Computed values

O at a vacancy trap on the N sublattice of tantalum(III) nitride (P-6m2) (O coordination: 6 Ta + 8 N) was studied in r2SCAN meta-GGA, where its shortest O-Ta interatomic distance equals 2.26 Å, its shortest O-N interatomic distance equals 2.89 Å and its off-centre distance of oxygen from the closest ideal nitrogen site (vacated) equals 0.00 Å.